Q: What does HSE give for H interstitial close to the Si(001)/HfO$_2$ interface (0.5 Å into the Si from interface 2, the lower (001) face of Si against HfO2, bonded to 1 O at charge +1, bonded to 2 Hf at charge -1) (remark: one site in one model; one charge is only metastable; its depth differs with its charge; this method missed its lab check)?
A: The 0/-1 CTL referenced to the VBM of amorphous HfO$_2$ is 2.32 eV and the energy from the 0/-1 transition level up to the amorphous HfO$_2$ CBM is 3.23 eV.

Q: What does HISS give for O vacancy decorated with 2 H atoms near the amorphous HfO$_2$/amorphous SiO$_2$ interface (5.5 Å into the a-HfO$_2$ from interface 1) (remark: one site in one model; the same calculation in HSE06 missed its lab check)?
A: The +2/0 CTL referenced to the VBM of amorphous HfO$_2$ is 4.26 eV.

Q: What does TASK give for an O vacancy near the interface of amorphous HfO2 on amorphous Al2O3 (1.9 Å into the amorphous HfO2 from interface 1) (remark: one site in one model; a metastable level in HSE06; the same calculation in HSE06 missed its lab check)?
A: The +1/0 CTL referenced to the VBM of amorphous HfO$_2$ is 3.71 eV, the 0/-1 CTL referenced to the VBM of amorphous HfO$_2$ is 3.84 eV and the -1/-2 CTL referenced to the VBM of amorphous HfO$_2$ is 4.20 eV.

Task: estimate the HSE result for O_i near the a-HfO$_2$/a-InGaZnO$_4$ interface (5.5 Å from interface 2 in a-HfO$_2$, coordinated by 2 Hf and 1 O in the +2 charge state and by 3 Hf in the -2 charge state) (remark: one site in one model; a metastable level; the defect moves or rebonds away from this site; its depth differs with its charge; this method missed its lab check).
Answer: +1/0 CTL referenced to the VBM of amorphous HfO$_2$ 0.81 eV, energy from the +1/0 transition level up to the amorphous HfO$_2$ CBM 4.75 eV, 0/-1 CTL referenced to the VBM of amorphous InGaZnO$_4$ 2.35 eV, energy from the 0/-1 transition level up to the amorphous InGaZnO$_4$ CBM 0.28 eV, 0/-1 CTL referenced to the VBM of amorphous HfO$_2$ 1.96 eV and energy from the 0/-1 transition level up to the amorphous HfO$_2$ CBM 3.59 eV

Q: What does HSE give for a Ge vacancy near the interface of HfO2 on Ge(001) (0.5 Å into the Ge from interface 1, the upper (001) face of Ge against HfO2, at a site bonded to 2 Ge + 2 O) (remark: one site in one model; one charge is only metastable; includes a wider rearrangement of the stack; not converged with the cell's size; this method missed its lab check)?
A: The -1/-4 CTL referenced to the VBM of amorphous HfO$_2$ is 2.99 eV, the energy from the -1/-4 transition level up to the amorphous HfO$_2$ CBM is 2.56 eV, the -2/-3 CTL with respect to the VBM of Ge is 0.85 eV, the distance of the (-2/-3) trap level below E$_C$ of Ge is -0.19 eV, the -2/-3 CTL referenced to the VBM of amorphous HfO$_2$ is 2.74 eV and the energy from the -2/-3 transition level up to the amorphous HfO$_2$ CBM is 2.82 eV.